ordered HfS1.4Se0.6, sheet | MS-PBEl | electron affinity (EA) 4.9 eV